Simulation summary

m-ZrO₂ (space group P21/c) with substitutional Ta at 12.5% of cation sites and N at 6.25% of anion sites (zero pressure, one Zr₂₈Ta₄O₆₀N₄ SQS) was studied in DFT (PBEsol) (remark: not checked against measurements), where its energy referenced to the polar Pca21 structure equals -65.0 meV per formula unit.
tetragonal (P42/nmc) ZrO2 with Mg on 9.38% of the cation sites and compensating vacancies on 4.69% of the O sites (stress-free, one quasi-random Zr29Mg3O61 cell) was studied in HSE06 on r2SCAN+rVV10 geometries (remark: the same calculation in r2SCAN+rVV10 missed its lab check; a more distorted form of the stress-free polar phase is lower), where its energy referenced to the polar Pca21 structure equals -35.6 meV per formula unit.
antipolar HfO₂ (orthorhombic, Pbca, No. 61) with cation-site occupancies of 6.25% Gd and 3.12% Ti and a compensating O-site vacancy fraction of 1.56% (zero pressure, one Hf₂₉Gd₂TiO₆₃ SQS) was studied in HSE06 on r2SCAN+rVV10 geometries (remark: not checked against measurements), where its energy referenced to the polar Pca21 structure equals -9.9 meV per formula unit.
Within DFT (PBEsol), the nonpolar Pbcn phase of HfO₂ with 6.25% cation-site V and 3.12% anion-site N substitution (zero pressure, one Hf₃₀V₂O₆₂N₂ SQS) (remark: not checked against measurements) is found to have an energy referenced to the polar Pca21 structure of 37.5 meV per formula unit.
Within HSE06 on r2SCAN+rVV10 geometries, antipolar Pbca ZrO₂ co-doped with 12.5% Ga on the cation sublattice and 6.25% F on the anion sublattice (zero pressure, one Zr₂₈Ga₄O₆₀F₄ SQS) (remark: not checked against measurements) is found to have an energy referenced to the polar Pca21 structure of 21.7 meV per formula unit.
Within DFT (PBEsol), monoclinic (P21/c) ZrO₂ with Al on 12.5% and Ti on 6.25% of cation sites and compensating vacancies on 3.12% of O sites (zero pressure, one Zr₂₆Al₄Ti₂O₆₂ SQS) (remark: not checked against measurements) is found to have an energy referenced to the polar Pca21 structure of -58.6 meV per formula unit.
Within DFT (r2SCAN), monoclinic (P21/c) Hf₀.₅Zr₀.₅O₂ with La on 6.25% and Ti on 3.12% of cation sites and compensating vacancies on 1.56% of O sites (zero pressure, one Zr₁₅Hf₁₄La₂TiO₆₃ SQS) (remark: not checked against measurements) is found to have an energy referenced to the polar Pca21 structure of -32.8 meV per formula unit.
Lu-doped tetragonal (P42/nmc) HfO₂ with Lu on 6.25% of cation sites and compensating vacancies on 1.56% of O sites (zero pressure, one Hf₃₀Lu₂O₆₃ SQS) was studied in HSE06 on r2SCAN+rVV10 geometries (remark: the same calculation in r2SCAN+rVV10 missed its lab check), where its energy referenced to the polar Pca21 structure equals 43.8 meV per formula unit.
Gd-doped antipolar orthorhombic Pbca Hf₀.₅Zr₀.₅O₂ with 18.8% Gd on the cation sites and 4.69% charge-compensating O vacancies on the O sites (zero pressure, one Hf₁₃Zr₁₃Gd₆O₆₁ SQS) was studied in DFT (PBEsol) (remark: not checked against measurements; the polar phase is strongly distorted; a more distorted form of the stress-free polar phase is lower; the antipolar phase is strongly distorted; a more distorted form of the stress-free antipolar phase is lower), where its energy referenced to the polar Pca21 structure equals -25.8 meV per formula unit.
Within DFT (r2SCAN), Ta/N co-substituted tetragonal Hf₀.₅Zr₀.₅O₂ of space group P42/nmc, with Ta on 6.25% of cation sites and N on 3.12% of anion sites (zero pressure, one Hf₁₅Zr₁₅Ta₂O₆₂N₂ SQS) (remark: the same calculation in r2SCAN+rVV10 missed its lab check; the tetragonal cell has distorted in this method) is found to have an energy referenced to the polar Pca21 structure of 49.1 meV per formula unit.
tetragonal (P42/nmc) Hf₀.₅Zr₀.₅O₂ co-doped with 12.5 at.% Ga and 12.5 at.% Ta (cation basis) (zero pressure, one Hf₁₂Zr₁₂Ga₄Ta₄O₆₄ SQS) was studied in DFT (LDA) (remark: the same calculation in r2SCAN+rVV10 missed its lab check), where its energy referenced to the polar Pca21 structure equals -12.0 meV per formula unit.
Within HSE06 on r2SCAN+rVV10 geometries, tetragonal (P42/nmc) ZrO2 with Al on 6.25% of the cation sites and Ta on 6.25% of the cation sites (stress-free, one quasi-random Zr28Al2Ta2O64 cell) (remark: the same calculation in r2SCAN+rVV10 missed its lab check) is found to have an energy referenced to the polar Pca21 structure of -0.5 meV per formula unit.
Sn-doped antipolar orthorhombic Pbca ZrO₂ with 3.12% of the cation sites occupied by Sn (zero pressure, one Zr₃₁SnO₆₄ SQS) was studied in DFT (r2SCAN) (remark: not checked against measurements), where its energy referenced to the polar Pca21 structure equals -8.8 meV per formula unit.
Within r2SCAN+rVV10, tetragonal (P42/nmc) Hf0.5Zr0.5O2 with Pb on 6.25% of the cation sites and compensating vacancies on 3.12% of the O sites (stress-free, one quasi-random Hf15Zr15Pb2O62 cell) (remark: this method missed its lab check; the tetragonal cell is distorted, and is tetragonal only on average) is found to have an energy referenced to the polar Pca21 structure of 11.7 meV per formula unit.
Within r2SCAN+rVV10, monoclinic (P21/c) ZrO₂ with Gd on 3.12% and Sc on 3.12% of cation sites and compensating vacancies on 1.56% of O sites (zero pressure, one Zr₃₀GdScO₆₃ SQS) (remark: not checked against measurements) is found to have an energy referenced to the polar Pca21 structure of -29.9 meV per formula unit.
Within r2SCAN+rVV10, m-HfO₂ (space group P21/c) with substitutional Y at 3.12% of cation sites and F at 1.56% of anion sites (zero pressure, one Hf₃₁YO₆₃F SQS) (remark: not checked against measurements) is found to have an energy referenced to the polar Pca21 structure of -40.7 meV per formula unit.
HfO₂ in the monoclinic P21/c structure, Si content 6.25% of cation sites, uncompensated oxygen-vacancy content 1.56% of oxygen sites (zero pressure, one Hf₃₀Si₂O₆₃ SQS) was studied in DFT (LDA) (remark: not checked against measurements), where its energy referenced to the polar Pca21 structure equals -46.6 meV per formula unit.
Be-doped antipolar orthorhombic Pbca Hf₀.₅Zr₀.₅O₂ with 9.38% Be on the cation sites and 4.69% charge-compensating O vacancies on the O sites (zero pressure, one Zr₁₅Hf₁₄Be₃O₆₁ SQS) was studied in DFT (r2SCAN) (remark: not checked against measurements), where its energy referenced to the polar Pca21 structure equals -23.7 meV per formula unit.
tetragonal (P42/nmc) HfO2 with Al on 6.25% of the cation sites and F on 3.12% of the anion sites (stress-free, one quasi-random Hf30Al2O62F2 cell) was studied in DFT (PBEsol) (remark: the same calculation in r2SCAN+rVV10 missed its lab check), where its energy referenced to the polar Pca21 structure equals 37.5 meV per formula unit.
Within DFT (LDA), antipolar orthorhombic (Pbca) Hf0.5Zr0.5O2 with Er on 6.25% of the cation sites and compensating vacancies on 1.56% of the O sites (stress-free, one quasi-random Hf15Zr15Er2O63 cell) (remark: not checked against measurements) is found to have an energy referenced to the polar Pca21 structure of -12.2 meV per formula unit.
Within DFT (r2SCAN), Er-doped tetragonal (P42/nmc) ZrO₂ with Er on 6.25% of cation sites and compensating vacancies on 1.56% of O sites (zero pressure, one Zr₃₀Er₂O₆₃ SQS) (remark: the same calculation in r2SCAN+rVV10 missed its lab check) is found to have an energy referenced to the polar Pca21 structure of 4.5 meV per formula unit.
Fe-doped antipolar orthorhombic Pbca HfO₂ with 12.5% Fe on the cation sites and 3.12% charge-compensating O vacancies on the O sites (zero pressure, one Hf₂₈Fe₄O₆₂ SQS) was studied in DFT (r2SCAN) (remark: not checked against measurements; an electronic state is unsure), where its energy referenced to the polar Pca21 structure equals -1.9 meV per formula unit.
Within r2SCAN+rVV10, Y-doped monoclinic Hf₀.₅Zr₀.₅O₂ (P21/c) with Y on 18.8% of cation sites and charge-compensating vacancies on 4.69% of O sites (zero pressure, one Hf₁₃Zr₁₃Y₆O₆₁ SQS) (remark: not checked against measurements; the polar phase is strongly distorted; a more distorted form of the stress-free polar phase is lower) is found to have an energy referenced to the polar Pca21 structure of -9.5 meV per formula unit.
Hf₀.₂₅Zr₀.₇₅O₂ in the orthorhombic Pbcn structure (zero pressure, one Zr₂₄Hf₈O₆₄ SQS) was studied in r2SCAN+rVV10 (remark: not checked against measurements), where its energy referenced to the polar Pca21 structure equals 98.7 meV per formula unit.